Computed values

transition-state theory on r²SCAN+rVV10 predicts that the reaction MoO2Cl2 → MoO2Cl* + Cl* at a full inhibitor layer of benzotriazole (bound by benzotriazole → C6H5N3*; 2.0 per nm²), less one molecule per cell, on bare Mo(110) (1.54 nm² cell, gas at 10 Pa) (remark: not checked against measurements; an upper limit; with estimated vibrations) has a log10 of the reactive sticking probability at 400 °C of 0.0.
transition-state theory with Eckart tunneling on ωB97M-V//ωB97X-D3(BJ) (ωB97X-V for some structures) gives the gas-phase silylation Ni(acac)2 + SiH4 → Ni(SiH3)(acac) + Hacac (Hacac: acetylacetone (enol), acac: acetylacetonate) (remark: not checked against measurements; a ground state's spin is unsure) a log10 per-collision reaction probability (HPL, 100 °C) of -24.0, a log10 per-collision reaction probability (HPL, 200 °C) of -19.7, a log10 per-collision reaction probability (HPL, 300 °C) of -16.9 and a log10 per-collision reaction probability (HPL, 400 °C) of -14.9.
transition-state theory on HSE06-D3(BJ)//r²SCAN+rVV10 gives the reaction [C4H9O3P]H* + Hf(OtBu)4 → [C4H9O3P]Hf(OtBu)3* + tBuOH (Hf(OtBu)4 = tetrakis(tert-butoxo)hafnium) at a full inhibitor layer of butylphosphonic acid (bound by BuPO3H2 + OH* → PC4H10O3* + H2O; 3.4 per nm²) on amorphous SiO2 with 4.1 OH per nm² (1.45 nm² cell, gas at 10 Pa) (remark: not checked against measurements; from a constrained structure, not a true saddle; one patch of a glass that a learned potential made; the slab has a lower form; the top may be a constrained point on the way into the layer; with estimated vibrations) a log10 of the reactive sticking probability at 250 °C of -10.5.
transition-state theory on rev-vdW-DF2//r²SCAN+rVV10 predicts that the reaction OH* + BuPO3H2 → O2P(OH)Bu* + H2O (BuPO3H2 = butylphosphonic acid) on amorphous TiO2 with 4.1 OH per nm² (1.46 nm² cell, gas at 10 Pa) (remark: this method missed its lab check on sticking probabilities; an upper limit; no saddle was found; one patch of a glass that a learned potential made; the path is probably at a poor site; with estimated vibrations) has a log10 of the reactive sticking probability at 250 °C of 0.0.
transition-state theory with Eckart tunneling on ωB97M-V//ωB97X-D3(BJ) gives the gas-phase abstraction reaction of PtF6 with CH3 to give PtF5 and CH3F (remark: not checked against measurements; spin-contaminated; part of the path wasn't followed, so the barrier may be higher; overstated, as the saddle lies below the reactants; the pair may be trapped as a complex; strong spin-orbit coupling is left out) a log10 per-collision reaction probability (HPL, 100 °C) of -0.6, a log10 per-collision reaction probability (HPL, 200 °C) of -0.7, a log10 per-collision reaction probability (HPL, 300 °C) of -0.7 and a log10 per-collision reaction probability (HPL, 400 °C) of -0.7.
transition-state theory on rev-vdW-DF2//r²SCAN+rVV10 gives the reaction [C4H9S]* + TiCl4 → Cl* + [C4H9S]TiCl3 at a full inhibitor layer of butanethiol (bound by BuSH → C4H9S* + ½ H2; 5.6 per nm²), less one molecule per cell, on bare TiN(100) slab (at a gas pressure of 10 Pa, in a 1.78 nm² simulation cell) (remark: not checked against measurements; from a constrained structure, not a true saddle; the reference layer relaxed to a lower form; with estimated vibrations) a log10 of the reactive sticking probability at 250 °C of -14.4.
transition-state theory with Eckart tunneling on ωB97M-V//ωB97X-D3(BJ) gives the gas-phase oxidative addition of CH4 to CuCl to form CuH(CH3)Cl (remark: this method missed its lab check on rates; needs a change of spin, so may be far slower; may be far slower at low pressure; a path in another spin may be far faster) a triplet-channel log_10(reaction probability per collision) at 100 °C and p → ∞ of -50.9, a triplet-channel log_10(reaction probability per collision) at 200 °C and p → ∞ of -40.5, a triplet-channel log_10(reaction probability per collision) at 300 °C and p → ∞ of -33.6 and a triplet-channel log_10(reaction probability per collision) at 400 °C and p → ∞ of -28.7.
transition-state theory with Eckart tunneling on ωB97M-V//ωB97X-D3(BJ) gives the gas-phase silylation SnCl4 + SiH4 → Sn(SiH3)Cl3 + HCl (remark: not checked against measurements) a log10 per-collision reaction probability (HPL, 100 °C) of -31.7, a log10 per-collision reaction probability (HPL, 200 °C) of -25.7, a log10 per-collision reaction probability (HPL, 300 °C) of -21.7 and a log10 per-collision reaction probability (HPL, 400 °C) of -18.9.
transition-state theory on optB88-vdW//r²SCAN+rVV10 predicts that the reaction O-H* + Mo(NtBu)2(NMe2)2 → O-Mo(NtBu)2(NMe2)* + HNMe2 (Mo(NtBu)2(NMe2)2 = bis(tert-butylimido)bis(dimethylamido)molybdenum) at a full inhibitor layer of (dimethylamino)trimethylsilane (bound by SiMe3(NMe2) + H* → SiC3H9* + C2H7N; 2.7 per nm²), less one molecule per cell, on OH-terminated amorphous Al2O3 (7.2 OH nm⁻²) (at a gas pressure of 10 Pa, in a 1.11 nm² simulation cell) (remark: not checked against measurements; from a constrained structure, not a true saddle; one patch of a glass that a learned potential made; the slab has a lower form; the true top may be higher; with estimated vibrations) has a log10 of the reactive sticking probability at 250 °C of -4.9.
transition-state theory on rev-vdW-DF2//r²SCAN+rVV10 gives the reaction MoCl5 → MoCl4* + Cl* at a full inhibitor layer of aniline (bound by aniline → C6H6N* + H*; 2.7 per nm²), less one molecule per cell, on bare Pnma-NiSi(010) (b < a, c) (at a gas pressure of 10 Pa, in a 1.13 nm² simulation cell) (remark: not checked against measurements; an upper limit; the slab has a lower form; with estimated vibrations) a log10 of the reactive sticking probability at 400 °C of 0.0.
transition-state theory with Eckart tunneling on ωB97M-V//ωB97X-D3(BJ) gives the gas-phase formation of TiHF3 and AlH2F from TiF4 and AlH3 via ligand exchange (remark: not checked against measurements; in ωB97M-V at 300 °C it's limited by collisions, so only an upper bound; overstated, as the saddle lies below the reactants) a log10 per-collision reaction probability (HPL, 100 °C) of 0.0, a log10 per-collision reaction probability (HPL, 200 °C) of 0.0, a log10 per-collision reaction probability (HPL, 300 °C) of -0.1 and a log10 per-collision reaction probability (HPL, 400 °C) of -0.2.
transition-state theory on r²SCAN+rVV10 predicts that the reaction Ru(PhEt)(Et-chd) → Ru(PhEt)* + Et-chd (Ru(PhEt)(Et-chd) = (1-ethyl-1,4-cyclohexadiene)(ethylbenzene)ruthenium) on OH-covered Cu2O(100) (5.6 bridging OH per nm²), a model for native Cu oxide (at a gas pressure of 10 Pa, in a 1.43 nm² simulation cell) (remark: this method missed its lab check on sticking probabilities; a higher saddle may lie on the way; a lower path may exist; with estimated vibrations) has a log10 of the reactive sticking probability at 250 °C of -19.2.